Within HSE06 (relaxed in HSE06), an O vacancy occupied by two H in amorphous In-Zn oxide with In:Zn = 1:5 (averaged over sites) (remark: a learned potential made the glass; not checked against measurements; in r2SCAN it would probably ionise first at some sites) is found to have a lowest single-hop barrier (charge 0, H moves among the metals) of 0.92 eV.

Within transition-state theory on ωB97M-V//PBE0-D3(BJ) with Lindemann falloff, the gas-phase reaction SiH3Cl → SiHCl + H2 (remark: this method missed its lab check on main-group rates) is found to have a log10 of the rate constant in s⁻¹ (300 °C, in 100 Pa of N2) of -11.2.

The (Mg(Si) + F(O)) complex in α-quartz silicon dioxide (space group No. 154) (charge -1, atom: O with 1 Si at 1.56 Å and 1 Mg at 1.86 Å, 1.9 Å from the defect) was studied in r²SCAN ΔSCF (remark: such values missed their lab check), where its core-level O 1s binding-energy shift (relative to the perfect crystal) equals -3.29 eV, its initial-state part of the O 1s shift (relative to the perfect crystal) equals -3.06 eV and its final-state (screening) part of the O 1s shift (relative to the perfect crystal) equals -0.23 eV.

Within optB88-vdW//rev-vdW-DF2, Co(Me-amd) adsorbed on Al/Co-terminated CoAl(110) (Me-amd: N,N'-dimethylacetamidinate) (remark: the same calculation in rev-vdW-DF2 missed its lab check) is found to have a formation energy (against Co(s), CH4(g), NH3(g) and H2(g)) of 3.89 eV.

Within HSE06 on r²SCAN geometries (VASP), Sn_Si at the (111) extrinsic stacking fault in silicon (space group No. 227) (in the q = 0 charge state) (remark: not checked against measurements) is found to have a segregation energy (on the site nearest the fault plane, negative if bound) of -0.010 eV and a segregation energy (on the lowest site near the fault, negative if bound) of -0.049 eV.

Within ωB97M-V//ωB97X-D3(BJ), gaseous WOI (name: iodooxotungsten) is found to have a change in the cation's energy on relaxing from the neutral's geometry of -0.44 eV.

Within PBEsol on rescaled r²SCAN geometries, a freestanding NW (wire axis ∥ [110], D = 0.95 nm) of copper dialuminide (space group No. 140) (longitudinal transport at 300 K, one 42-atom Al28Cu14 unit per period) (remark: not checked against measurements) is found to have a ballistic conductance (Fermi level shifted by -0.2 eV) of 4.21 G₀, a ballistic conductance (Fermi level shifted by -0.1 eV) of 4.68 G₀, a ballistic conductance (Fermi level shifted by +0.1 eV) of 4.09 G₀ and a ballistic conductance (Fermi level shifted by +0.2 eV) of 3.67 G₀.

a pair of neutral Sr and Pb atoms in vacuum (for the lowest-energy unrestricted determinant found) was studied in scalar-relativistic r²SCAN (remark: spin-contaminated, so the true ground state's may differ), where its net number of unpaired spins (0.5 Å apart) equals 4, its net number of unpaired spins (2.4 Å apart) equals 2, its net number of unpaired spins (2.6 Å apart) equals 2 and its net number of unpaired spins (2.8 Å apart) equals 2.

an α-In2Se3-type monolayer of Ga2Se3 (at -2% biaxial strain, in a form with sixfold metals and the middle anion moved along a lattice vector, on the polar form's lattice) was studied in LDA (remark: not checked against measurements; the gap closes away from the polar form, so it's sensitive to the k-mesh), where its energy relative to the polar form equals 80.61 meV per 5-atom cell.

Within HSE06, an O vacancy near the interface of monoclinic HfO2(001) on amorphous SiO2 (6.0 Å into the amorphous SiO2 from interface 1, total charge 0, reaction: Si-Si + H2O → Si-OH + H-Si) (remark: one path at one site in one model; may include a change elsewhere in the stack; not checked against measurements) is found to have a forward barrier of 1.89 eV, a reverse barrier of 2.42 eV and a reaction energy (final less initial state) of -0.53 eV.

Within PBEsol, Mg and Ti co-doped wurtzite AlN (16.7% and 16.7% of cation sites, respectively) ((0001)-oriented film at -3% biaxial strain, single Al32Mg8Ti8N48 special quasirandom structure, monodomain) (remark: not checked against measurements) is found to have a piezoelectric constant e33 of 1.15 C/m², a piezoelectric constant e31 of -0.74 C/m², a piezoelectric constant e15 of -0.47 C/m² and a piezoelectric constant e31,f of a clamped film of -1.18 C/m².

H diffusing interstitially in nickel (path: the lowest for long-range travel) was studied in RPBE (remark: this method missed its lab check), where its migration volume (positive if pressure raises the barrier) equals 1.2 Å³, its slope of the migration barrier with tensile biaxial strain in the (111) plane (minimum over orientations) equals -49 meV/%, its slope of the migration barrier with tensile biaxial strain in the (111) plane (maximum over orientations) equals -9 meV/% and its slope of the migration barrier with tensile strain under uniaxial stress along [100] equals -4 meV/%.

Anti-site disordering in Al3Os2 (space group No. 139) (long-range order parameter 0.75, where 1 is ordered and 0 random, begun with parallel moments, atoms at rest, averaged over directions, two spin channels in parallel) was studied in r²SCAN + Kubo-Greenwood on PBEsol geometries (remark: not checked against measurements; spin mixing could raise it; the true value may be far higher, owing to localization; spin-orbit coupling, which is left out, would probably raise it; some moments ended antiparallel, which may not be the lowest order; this functional tends to overestimate metals' moments), where its residual resistivity equals 392 μΩ cm.

Al diffusion via vacancies in ditantalum nitride (space group No. 162) (substituting for Ta, as a complex with a vacant Ta site) was studied in RPBE on r²SCAN geometries (remark: not checked against measurements; activation energies built on it missed their lab check), where its migration barrier (within the (001) plane) equals 3.28 eV, its upper bound on the migration barrier (in all three dimensions) equals 3.70 eV and its top of the highest hop in which the guest moves (above the lowest guest-vacancy pair) equals 0.77 eV.

the attack of HF(aq) that breaks the Si–N bond of Si(NH2)(OH)2-N(SiH3)2 (a cluster representing silicon nitride) (3 added explicit waters, c(etchant) = 1 mol/L, along the associative path) was studied in LC-ωPBE-D3(BJ)/SMD//B3LYP-D4 (remark: this method missed its lab check), where its Gibbs energy of the reactant complex relative to the separated reactants (25 °C) equals -2.6 kJ/mol, its Gibbs energy of the first transition state relative to the separated reactants (Si-F forms, 25 °C) equals 23.8 kJ/mol, its Gibbs energy of the first intermediate relative to the separated reactants (adduct, 25 °C) equals -31.4 kJ/mol, its Gibbs energy of the second intermediate relative to the separated reactants (adduct, 25 °C) equals 42.3 kJ/mol, its Gibbs energy of the third intermediate relative to the separated reactants (adduct, 25 °C) equals 25.1 kJ/mol and its Gibbs energy of the fourth transition state relative to the separated reactants (Si-N breaks, 25 °C) equals 25.3 kJ/mol.

Within r²SCAN+rVV10, an F atom (bonded to Si; accepting an H bond from O; one of 2 alike) of intact adsorbed SiF2 on hydroxylated α-Al2O3(0001), with 15.3 bridging OH per nm² (coverage 0.73 per nm²) is found to have a bond length F-Si of 1.65 Å, a hydrogen-bond length from H to its acceptor (accepted from O) of 2.17 Å and a height above the adsorbate-free surface's top heavy atom of 2.3 Å.